According to r2SCAN with semicore states, the 96 O atoms in amorphous InGaZnO4 of low density (5.24 g/cm³) (defect-free, quenched sample 4) (remark: such values missed their lab check; a learned potential made the glass) has a ¹⁷O C_Q magnitude averaged over all sites of 4.26 MHz, a ¹⁷O QCC C_Q (mean magnitude over the 69 oxygen atoms coordinated to 3 metal centers) of 4.96 MHz and a ¹⁷O QCC C_Q (mean magnitude over the 27 oxygen atoms coordinated to 4 metal centers) of 2.46 MHz.